Computed values

low quartz (silicon dioxide), complex formed by B on the Si site and F on the O site, charge -1, spin 1/2, about C1 symmetry, nucleus: O with 2 Si at 1.60 to 1.65 Å, 1.65 Å from the atom with the most spin, the lower in isotropic coupling's size of 2 such
functional: HSE06
remark: this charge is never the stable one
¹⁷O principal hyperfine coupling constant (smallest in magnitude): -44.7 MHz
intermediate-magnitude principal value of the ¹⁷O hyperfine tensor: -45.4 MHz
oxygen-17 hyperfine interaction tensor eigenvalue farthest from zero: -63.6 MHz
core-polarization contribution to the ¹⁷O isotropic hyperfine coupling constant: 3.81 MHz

InGaZnO4 (P2/m), In on Zn's site, Ga and Zn ordered in rows, charge +1
functional: r2SCAN
remark: such values missed their lab check, which had only other elements
In 3d EB(defective) − EB(pristine) in the initial-state picture for an atom 0.0 Å from the defect centre: 0.69 eV
initial-state Ga 2p core-level binding-energy shift relative to the perfect crystal, averaged over 2 atoms 3.2 Å from the defect center: 0.52 eV
Zn 2p EB(defective) − EB(pristine) in the initial-state picture for an atom 3.3 Å from the defect centre: 0.54 eV
initial-state Ga 2p core-level binding-energy shift relative to the perfect crystal, averaged over 4 atoms 3.4 Å from the defect center: 0.37 eV
initial-state Zn 2p core-level binding-energy shift relative to the perfect crystal, averaged over 2 atoms 3.4 Å from the defect center: 0.37 eV
In 3d EB(defective) − EB(pristine) in the initial-state picture for an atom 3.6 Å from the defect centre: 0.33 eV